(100)-oriented sulvanite-type Cu3TaS4 surface / r2SCAN / E_surf 0.49 J m-2
(0001)-oriented Ti4ON surface (P-3m1) / r2SCAN / E_vac − EF 4.37 eV
MgPtMoO6 (P312) / HSE06 / theoretical minimum vertical gap between the valence and conduction bands 2.67 eV
Mg2HfTe4 (Cmmm), interstitial Li / r2SCAN+rVV10 / ΔV_rel(Li_i) 2.1 Å³ / net cell magnetic moment change ΔM for one added Li atom 0.00 Bohr magnetons